Simulation summary

P substituting for Se in Cu3SbSe4 (P-43m) (1 in 16) was studied in PET-MAD-S 1.6 (machine-learned potential), where its substitution energy equals 0.64 eV.